Task: estimate the r2SCAN meta-GGA result for GaP (I4/m) (under an applied pressure of 1 GPa).
Answer: lowest optical phonon at the zone centre (negative if imaginary) -27.90 cm⁻¹

Task: estimate the r2SCAN meta-GGA result for BaAgAuF6 (C2) (strained +2.25% in shear between [001] and [010]).
Answer: lowest optical phonon at the zone centre (negative if imaginary) 55.17 cm⁻¹

Q: What does rVV10 give for TiZr2S2Se4 (C2/m) (+0.75% biaxial strain in the (010) plane)?
A: The lowest optical phonon at the zone centre (negative if imaginary) is -89.69 cm⁻¹.

Task: estimate the r2SCAN meta-GGA result for KLiCu$_2$Br$_4$ (I222) (+0.5% strain applied along the [010] axis).
Answer: lowest optical phonon at the zone centre (negative if imaginary) 35.31 cm⁻¹

Q: What does PET-OMat-S (machine-learned potential) give for ErMnFe$_4$ (F$\bar{4}$3m)?
A: The lowest optical phonon at the zone centre (negative if imaginary) is 139.7 cm⁻¹.

Task: estimate the HSE06+D3(BJ) result for TiTe2 (P63mc) (+3% biaxial strain in the (0001) plane).
Answer: lowest optical phonon at the zone centre (negative if imaginary) 30.05 cm⁻¹

Task: estimate the r2SCAN meta-GGA result for ordered W$_{0.5}$Mo$_{0.5}$Pt (P4/mmm).
Answer: lowest optical phonon at the zone centre (negative if imaginary) 91.37 cm⁻¹

Q: What does r2SCAN meta-GGA give for NbMo2Si6 (C222) (-2% biaxial strain in the (001) plane)?
A: The lowest optical phonon at the zone centre (negative if imaginary) is 183.7 cm⁻¹.

Q: What does GGA-PBEsol give for B4AlSb3As2 (Imm2) (+2.25% uniaxial strain along [001], other dimensions held)?
A: The lowest optical phonon at the zone centre (negative if imaginary) is 61.05 cm⁻¹.

Task: estimate the GGA-PBEsol result for GdSeF (P4/nmm).
Answer: lowest optical phonon at the zone centre (negative if imaginary) 78.47 cm⁻¹

Q: What does GGA-PBEsol give for SrHfF6 (Fm-3m) (on the lattice of CaHfF6)?
A: The lowest optical phonon at the zone centre (negative if imaginary) is -102.0 cm⁻¹, the mean electronic relative permittivity is 1.951, the long-wavelength refractive index (mean over directions) is 1.397 and the birefringence (extraordinary less ordinary index) is 0.000.

Q: What does HSE06 hybrid DFT give for Rh2AlSi2 (P-3m1)?
A: The lowest optical phonon at the zone centre (negative if imaginary) is 161.7 cm⁻¹.

Q: What does GGA-PBEsol give for MgLaScCd (F-43m)?
A: The lowest optical phonon at the zone centre (negative if imaginary) is 100.5 cm⁻¹.

Task: estimate the SevenNet-0 (machine-learned potential) result for Au2In (I4/mcm).
Answer: lowest optical phonon at the zone centre (negative if imaginary) 28.33 cm⁻¹

Q: What does DFT-LDA give for RbZn$_2$BO$_3$Br$_2$ (R32)?
A: The lowest optical phonon at the zone centre (negative if imaginary) is 30.07 cm⁻¹.

Task: estimate the GGA-PBEsol result for ZnAu$_2$GeS$_2$Se$_2$ (C2).
Answer: lowest optical phonon at the zone centre (negative if imaginary) 45.42 cm⁻¹